gaseous Sn(tBu)2(OAc)2, from the P21/c crystal, 4 f.u. per primitive cell
functional: rev-vdW-DF2
minimum harmonic wave number: 20 cm⁻¹

gaseous C12H27S3Sb (SMILES CC(C)(C)[S][Sb]([S]C(C)(C)C)[S]C(C)(C)C), from the crystal with space group P63, 2 formula units per primitive cell, an ordered model of a disordered crystal
functional: rev-vdW-DF2
minimum harmonic wave number: 21 cm⁻¹